{"formula": "the gas-phase ligand exchange ZrCl4 + SiH2Cl2 → ZrHCl3 + SiHCl3", "xc": "ωB97M-V//ωB97X-D3(BJ)", "remark": "not checked against measurements", "enthalpy of reaction at 298 K [kJ/mol]": 99.9, "Δ_rG(100 °C, 1 bar) [kJ/mol]": 96.3, "Δ_rG(200 °C, 1 bar) [kJ/mol]": 95.0, "Δ_rG(300 °C, 1 bar) [kJ/mol]": 93.5, "Δ_rG(400 °C, 1 bar) [kJ/mol]": 92.0}
{"formula": "gas-phase reaction CoCl2 + SiH4 → CoHCl + SiH3Cl", "xc": "ωB97M-V//PBE0-D3(BJ)", "remark": "not checked against measurements", "reaction enthalpy at 298 K [kJ/mol]": 72.2, "Δ_rG (298 K, 1 bar) [kJ/mol]": 67, "Δ_rG (500 K, 1 bar) [kJ/mol]": 62, "Δ_rG (700 K, 1 bar) [kJ/mol]": 56}
{"formula": "WOF4 + CO → WF4 + CO2 (O transfer, gas phase)", "xc": "ωB97M-V//ωB97X-D3(BJ)", "remark": "this method missed its lab check on transition metals' reaction enthalpies", "enthalpy of reaction at 298 K [kJ/mol]": 134.6, "Δ_rG(100 °C, 1 bar) [kJ/mol]": 131.8, "Δ_rG(200 °C, 1 bar) [kJ/mol]": 131.4, "Δ_rG(300 °C, 1 bar) [kJ/mol]": 131.1, "Δ_rG(400 °C, 1 bar) [kJ/mol]": 130.8}
{"formula": "the gas-phase reaction SiH3(CF3) → SiH2 + CHF3", "xc": "CCSD(T)//PBE0-D3(BJ)", "reaction enthalpy at 298 K [kJ/mol]": 195.6}
{"formula": "gas-phase reaction SiCl2I2 → SiCl2 + I2", "xc": "ωB97M-V//PBE0-D3(BJ)", "remark": "not checked against measurements", "reaction enthalpy at 298 K [kJ/mol]": 271.6}
{"formula": "gas-phase reaction SiH3Me + H2O → SiH2Me(OH) + H2", "xc": "ωB97M(2)//PBE0-D3(BJ)", "reaction enthalpy at 298 K [kJ/mol]": -78.8}
{"formula": "vapor-phase NH3 addition to WOCl4 producing W(NH2)(OH)Cl4", "xc": "PBE0-D3(BJ)//ωB97X-D3(BJ)", "remark": "not checked against measurements", "enthalpy of reaction at 298 K [kJ/mol]": 28.0}
{"formula": "metathesis reaction MoF6 + SiH2Cl2 → MoClF5 + SiH2ClF in the gas phase", "xc": "PW6B95-D3(BJ)//ωB97X-D3(BJ)", "remark": "not checked against measurements", "enthalpy of reaction at 298 K [kJ/mol]": -20.4}